Computed values

Crystal & Symmetry & Case & Theory & Remark & me* [m0] \\
\hline
CsLaMoO₅ & P4/nmm, tetragonal & 9 GPa & PBEsol & doubtful & 4.15 \\
Cs3Bi7Se12 & Cm & - & PBEsol & - & 0.20 \\
Ba2InTaO6 & P4/mmm & -1% biaxial strain in the (110) plane & PBEsol & doubtful & 0.44 \\
MgZnSe₂ & R3m, rhombohedral & - & PW91 & - & 0.14 \\
Cd₇HgTe₈ & Cm, monoclinic & - & PBEsol & - & 0.04 \\
K₆S₂HCl & C2, monoclinic & - & PBEsol & - & 0.67 \\
CdHfCl₆ & R-3m, rhombohedral & - & LDA & - & 1.22 \\
H₂SeO₃ & P1, triclinic & - & vdW-DF-cx & - & 1.13 \\